Task: estimate the r2SCAN result for hexagonal Hf1 Ni1 P1 in P6̄m2, #187 (biaxially strained by +2.4% in the (0001) plane, cell otherwise fixed).
Answer: average nearest-neighbour interatomic distance 2.413 angstrom, min. P–1NN distance 2.200 angstrom and longest P–X distance (X = first-shell neighbor) 2.200 angstrom

Q: What does PBEsol give for hexagonal Ge1 Sn1 Sr2 Zn2 in P6̄m2, #187?
A: The E_f is -0.53 eV per atom.

Q: What does PBEsol+DMFT give for trigonal C4 Mo2 Si1 Zr1 in P3m1, #156 ((101̄0) in-plane biaxial strain of -1%)?
A: The theoretical band gap is 0.00 eV.

Task: estimate the MACE-MPA-0 (machine-learned potential) result for orthorhombic Al6 Fe3 Hf1 Ti2 in Imm2, #44.
Answer: highest Gamma-point phonon wavenumber of the calculated cell 383.5 cm⁻¹

Task: estimate the PBEsol result for orthorhombic Ag1 Al3 Sc2 Se8 in Imm2, #44.
Answer: polycrystalline transverse sound velocity 2.125 km s⁻¹ and θ_D^el 251.3 K

Task: estimate the LDA result for Lu2S2BrI in Pmm2.
Answer: average volume per atom 28.1 Å^3/atom

Q: What does GW (G0W0@r2SCAN) give for NiO2F2 in P-1?
A: The theoretical direct band gap is 2.278 eV.

Task: estimate the PBEsol result for half-Heusler TiPtGe ((110) in-plane biaxial strain of -3%).
Answer: total energy per atom referenced to zero strain 30.06 meV per atom and average in-plane stress (σ_xx + σ_yy)/2 (tensile > 0) -9.794 GPa

Task: estimate the GLLB-SC result for monoclinic Ca2 N4 Sn1 Zr1 in P2/m, #10.
Answer: harmonic mean of the directional hole effective masses 0.551 m₀

Task: estimate the SOGGA11 result for Li2AlInSe4 in I-4.
Answer: electron band mass 0.48 m₀

Q: What does PET-MAD-S 1.6 (machine-learned potential) give for cubic Ag3 Zn1 in Pm3̄m, #221 (remark: without LO-TO splitting)?
A: The highest-frequency Γ mode without LO–TO splitting is 164 cm⁻¹.

Q: What does LDA give for orthorhombic Al3 Cu5 in Cmmm, #65?
A: The E_f is -0.22 eV per atom.

Task: estimate the PBEsol result for cubic Ba1 Ca1 Ni1 O6 Sb1 in F4̄3m, #216.
Answer: E_f -1.89 eV per atom

Task: estimate the DD-RSH-CAM result for Sr2ThLi2Se5 in C2/m (on the lattice of Sr2ThLi2S5).
Answer: theoretical direct band gap 2.356 eV

Q: What does HSE06 give for rhombohedral Ga1 In3 N5 Sc1 in R3m, #160 ((0001) in-plane biaxial strain of -1.5%)?
A: The relative change in the (0001) interplanar spacing is 0.939 %.

Q: What does PET-OMat-S (machine-learned potential) give for cubic Cu1 Ga1 Ni1 Ru1 in F4̄3m, #216?
A: The bulk modulus B_0 is 186 GPa.